DFT results

| compound | space group | system | theory | remark | result |
|---|---|---|---|---|---|
| ZrGaH3 (zirconium gallium hydride) | Cmcm, #63 | (001) slab, 5.5 Å thick film | PBEsol | - | electronic density of states near the Fermi level (within about 0.2 eV) 0.265 states/eV per atom |
| Ag3In | C2/m | (100) surface, 5.0 Å film | PBE | doubtful | electronic density of states near the Fermi level (within about 0.2 eV) 0.410 states/eV per atom |
| Co | - | (0001) film, about 10 Å thick, with Pd for the outermost Co | LDA | - | electronic density of states near the Fermi level (within about 0.2 eV) 1.099 states/eV per atom; spin polarization near EF -63.75 %; largest local magnetic moment (spin contribution) 1.711 Bohr magnetons |
| ZrTa2C3 (zirconium tantalum carbide) | Pmmn, #59 | (010) slab, 6.8 Å thick film | rev-vdW-DF2 | - | electronic density of states near the Fermi level (within about 0.2 eV) 0.258 states/eV per atom |
| (001) C54-titanium disilicide surface | - | 6.4 Å thick film | LDA | - | electronic density of states near the Fermi level (within about 0.2 eV) 0.894 states/eV per atom |
| FeB-type YNi | Pnma | (001) surface, 8.1 Å film | r2SCAN | - | electronic density of states near the Fermi level (within about 0.2 eV) 0.661 states/eV per atom |
| HfBiZn intermetallic | P4/mmm, #123 | (110) slab, 9.1 Å thick film | r2SCAN | doubtful: the cells may differ in a second way, such as a distortion that only some of them made, so their differences needn't come from the stated change | electronic density of states near the Fermi level (within about 0.2 eV) 0.514 states/eV per atom |
| Bi | - | (11-20) film, about 9 Å thick, with Sn for the outermost Bi | PBEsol | - | electronic density of states near the Fermi level (within about 0.2 eV) 0.641 states/eV per atom |
| (11-20) WC-type molybdenum phosphide surface | - | 9.7 Å thick film | RPBE | - | electronic density of states near the Fermi level (within about 0.2 eV) 0.885 states/eV per atom |
| iron monoboride | - | thin (010)-oriented layer, thickness ~7 Å, Co replacing the outermost Fe atoms | r2SCAN | - | electronic density of states near the Fermi level (within about 0.2 eV) 0.481 states/eV per atom; spin polarization near EF -54.71 %; largest local magnetic moment (spin contribution) 1.925 Bohr magnetons |
| IrCoGeSi | P21 | - | LDA | - | electronic density of states near the Fermi level (within about 0.2 eV) 0.344 states/eV per atom |
| PdNi intermetallic | C2/m, #12 | (001) slab, 13.0 Å thick film | PBEsol | - | electronic density of states near the Fermi level (within about 0.2 eV) 1.552 states/eV per atom; spin polarization near EF -76.04 %; largest local magnetic moment (spin contribution) 0.866 Bohr magnetons |